Calculated properties

compound, system, method, remark, E_ads before reaction (negative = bound) [eV]
clean GaAs(001)-β2(2×4), "reaction H2S(g) → SH* + H* (dissociative adsorption) at the two atoms of one dimer (bare As and bare As), the dimer is a top one, 2.55 nm² cell", rev-vdW-DF2//r²SCAN+rVV10, not checked against measurements; the adsorbed state is at another site, -0.66